amorphous SiO2 with 4.1 OH per nm², reaction O-H* + CoCp2 → O-Co(C5H5)* + CpH (CoCp2 = bis(cyclopentadienyl)cobalt) at a full inhibitor layer of (dimethylamino)trimethylsilane (bound by SiMe3(NMe2) + H* → SiC3H9* + C2H7N; 2.8 per nm²), less one molecule per cell,, 1.45 nm² cell, gas at 10 Pa by transition-state theory on r2SCAN+rVV10 (remark: not checked against measurements; one patch of a glass that a learned potential made; the slab has a lower form; with estimated vibrations) → Arrhenius activation energy of the reaction from the adsorbed state at 250 °C 1.42 eV, log10 of the forward prefactor in s⁻¹ at 250 °C, with the adsorbed state as the initial state 10.8, log10 of the rate constant from the adsorbed state in s⁻¹ at 250 °C -2.9, log10 kr (reverse reaction, kr in s⁻¹) at 250 °C 7.1, EA (Arrhenius) for volatile product desorption at 250 °C 0.91 eV, log10 of the prefactor of desorption of the gaseous product in s⁻¹ at 250 °C 18.7